DFT results

Task: estimate the LDA on r2SCAN+rVV10 geometries result for a free-standing HfO2 slab (parent phase: tetragonal P42/nmc, orientation: (101), cation layers: 6) (indexed on a 3.6 × 3.6 × 5.2 Å cell, 1×2 cell, bare, doped with 2 Y for Hf and 1 O vacancy per 89 Å² cell, dopants in the second cation layer) (remark: not checked against measurements; the doped film is only metastable).
Answer: dissolution energy of bixbyite Y2O3 with displaced host cations forming monoclinic HfO2 -0.642 eV per Y and Δ(E_vac,near − E_vac,far) on doping (faces near to and far from the dopants) -0.33 eV

Q: What does r2SCAN+rVV10 give for a free-standing Hf0.5Zr0.5O2 slab (parent phase: tetragonal P42/nmc, orientation: (101), cation layers: 6) (indexed on a 3.6 × 3.6 × 5.2 Å cell, Hf and Zr in alternate planes, bare, doped with 2 Y for Hf and 1 O vacancy per 45 Å² cell, dopants in the middle layers) (remark: not checked against measurements; the doped film is only metastable)?
A: The dissolution energy of bixbyite Y2O3 with displaced host cations forming monoclinic HfO2 is -0.191 eV per Y and the magnitude of the doping-induced change in the vacuum-level step is 0.47 eV.

Task: estimate the PBEsol on r2SCAN+rVV10 geometries result for a free-standing α-Al2O3(01-12) slab (corundum, R-3c) with 8 cation layers (indexed on a 4.8 × 4.8 × 13.0 Å cell, 2×2 cell, bare, doped with 1 Y for Al per 97 Å² cell, dopants in the middle layers) (remark: not checked against measurements).
Answer: solution energy (taking up bixbyite Y2O3 and giving off corundum) 2.323 eV per Y and magnitude of the doping-induced change in the vacuum-level step 0.19 eV

Q: What does PBEsol on r2SCAN+rVV10 geometries give for an unsupported (100) nanosheet comprising 6 cationic layers of orthorhombic Pca21-ZrO2 (polar axis c, 1×2 cell, bare, doped with 2 Y for Zr and 1 O vacancy per 51 Å² cell, dopants in the outermost cation layer) (remark: not checked against measurements; the doped film is only metastable)?
A: The dissolution energy of bixbyite Y2O3 with displaced host cations forming monoclinic ZrO2 is 0.165 eV per Y and the Δ(E_vac,near − E_vac,far) on doping (faces near to and far from the dopants) is -0.90 eV.